* CuAg5Au2 (Pbam): r2SCAN meta-GGA absorption of a small sphere in water (400 to 700 nm) 41 μm²/μm³, absorption of a small sphere in water (700 to 1350 nm) 0.64 μm²/μm³
* Co3Ru (P-6m2): r2SCAN meta-GGA log moment slope with log volume 0.71, hydrostatic bulk modulus 242 GPa